{"compound": "macedonite (PbTiO₃)", "method": "r2SCAN+rVV10", "conduction-band effective mass [m_e]": 0.92}
{"compound": "Rb₂ZrO₃", "space_group": "Cmcm", "method": "r2SCAN+rVV10", "conduction-band effective mass [m_e]": 0.47}
{"compound": "CsHgScI₆", "space_group": "F-43m", "method": "r2SCAN+rVV10", "conduction-band effective mass [m_e]": 0.17}
{"compound": "InAlO₂", "space_group": "P2₁3", "method": "DFT (r2SCAN)", "conduction-band effective mass [m_e]": 0.80}
{"compound": "NaSrInO₃", "space_group": "C2/m", "method": "DFT (r2SCAN)", "conduction-band effective mass [m_e]": 0.33}
{"compound": "ZnGe₄S₅", "space_group": "P3m1", "system": "carriers: electrons", "method": "HSE06 with spin-orbit coupling where it matters", "conduction-band effective mass [m_e]": 0.42}
{"compound": "MgTiN₂", "space_group": "Pmmn", "method": "DFT (r2SCAN)", "conduction-band effective mass [m_e]": 0.40}
{"compound": "ZnBeP2Se6", "space_group": "R3", "method": "r2SCAN+rVV10", "conduction-band effective mass [m_e]": 0.30}
{"compound": "TlAg3Se2", "space_group": "C2/m", "method": "r2SCAN+rVV10", "conduction-band effective mass [m_e]": 0.31}
{"compound": "CsYHgSe3", "space_group": "Cmcm", "method": "r2SCAN+rVV10", "conduction-band effective mass [m_e]": 0.30}
{"compound": "NiTeO4", "space_group": "Cmmm", "method": "r2SCAN+rVV10", "conduction-band effective mass [m_e]": 0.43}
{"compound": "LaBiS₂I₂", "space_group": "Pmm2", "method": "r2SCAN+D4", "conduction-band effective mass [m_e]": 0.30}